Calculated properties

RPBE//rev-vdW-DF2 predicts that the Langmuir–Hinshelwood step cyclo[C(CH<sub>2</sub>CH<sub>3</sub>)CH(O)CHCHCH](a) + O(a) → cyclo[C(CHCH<sub>3</sub>)CH(O)CHCHCH](a) + OH(a) over Rh(100) (remark: not checked against measurements) has a reaction energy (each species adsorbed separately) of -0.20 eV.